Mn4FePtNi4 [P4mm], -0.8% biaxial strain in the (001) plane / GGA-PBEsol / density of states within about 0.2 eV of the Fermi level 0.892 states/eV per atom / spin polarisation near the Fermi level -30.09 % / largest spin moment on one atom 3.437 μB / energy relative to the unstrained cell 0.471 meV/atom / mean in-plane stress, positive in tension -0.619 GPa
CaMgAu2Si2 [P-3m1], in the CaMgPd2Si2 lattice / GGA-PBEsol / density of states within about 0.2 eV of the Fermi level 0.315 states/eV per atom
CsNaCd2Sb2 [P-3m1], +3% uniaxial deformation along [1-100], cell otherwise fixed / GGA-PBEsol / density of states within about 0.2 eV of the Fermi level 0.086 states/eV per atom / energy relative to the unstrained cell 5.007 meV/atom / uniaxial stress, positive in tension 1.772 GPa
AuPbBi [P3m1] / HSE06 hybrid DFT / density of states within about 0.2 eV of the Fermi level 0.388 states/eV per atom / mean Fermi velocity 11.11 10⁵ m/s